Q: What does r2SCAN-D4//ωB97X-D3(BJ) give for the gas-phase dissociation HfCp2 → HfCp + Cp (remark: not checked against measurements; a ground state's spin is unsure)?
A: The energy required to break the bond at T = 0 K is 4.65 eV.

Q: What does LAK on r2SCAN geometries give for an O atom (bonded to 3 In and 1 Ga at 1.84 to 2.41 Å) in amorphous In-Ga-O with In:Ga = 1:1 (quenched sample no. 4, free of defects) (remark: such values missed their lab check; a learned potential made the glass)?
A: The ¹⁷O quadrupolar coupling constant C_Q is -2.07 MHz.